First-principles data

r2SCAN run on Ca2Au2Cu [Immm], (100) surface plane, d_slab = 6.3 Å finished: work function φ = 3.29 eV
HSEsol run on SrCaGe [F-43m], (110) surface plane, d_slab = 13.0 Å finished: EA = 2.90 eV